Pt2V8O15 (C2/c) was studied in r2SCAN, where its rigidity modulus equals 71 GPa and its elastic modulus equals 190 GPa.

Within r2SCAN, Cs2SiH6 (Fm-3m, no. 225) is found to have a rigidity modulus of 9 GPa and an elastic modulus of 22 GPa.

Within r2SCAN, CdInAlTe4 (I-4, no. 82) is found to have a rigidity modulus of 16 GPa and an elastic modulus of 40 GPa.

Within r2SCAN, Al2Te3 (Cc) is found to have a rigidity modulus of 18 GPa and an elastic modulus of 43 GPa.

Within r2SCAN+U, V4Mo2O13 (P1, no. 1) is found to have a rigidity modulus of 49 GPa and an elastic modulus of 119 GPa.

Fe13Rh3 (P4/mmm, no. 123) was studied in r2SCAN, where its rigidity modulus equals 85 GPa and its elastic modulus equals 224 GPa.

Within LDA, V5P2N (Pbam, no. 55) is found to have a rigidity modulus of 136 GPa and an elastic modulus of 347 GPa.

Within r2SCAN+rVV10, Hg2CdTe3 (Cc, no. 9) is found to have a rigidity modulus of 13 GPa and an elastic modulus of 36 GPa.

Within r2SCAN+U, FeIn(BO3)2 (R-3, no. 148) is found to have a rigidity modulus of 88 GPa and an elastic modulus of 229 GPa.

Within r2SCAN, ZnGa2S4 (P-42m) is found to have a rigidity modulus of 35 GPa and an elastic modulus of 87 GPa.

Mg4Pt2Ag (R-3m, no. 166) was studied in r2SCAN, where its rigidity modulus equals 35 GPa and its elastic modulus equals 93 GPa.

Y2FeRh3 (P63/mmc, no. 194) was studied in r2SCAN, where its rigidity modulus equals 45 GPa and its elastic modulus equals 121 GPa.

Within r2SCAN+rVV10, Rb2AgNbSe4 (Fddd, no. 70) is found to have a rigidity modulus of 9 GPa and an elastic modulus of 23 GPa.

TaNiTe5 (Cmcm) was studied in r2SCAN+rVV10, where its rigidity modulus equals 19 GPa and its elastic modulus equals 49 GPa.

Within r2SCAN, Mn2Rh (Cmcm) is found to have a rigidity modulus of 80 GPa and an elastic modulus of 200 GPa.

Within r2SCAN, Sr5Si2Bi (I4/mcm, no. 140) is found to have a rigidity modulus of 26 GPa and an elastic modulus of 62 GPa.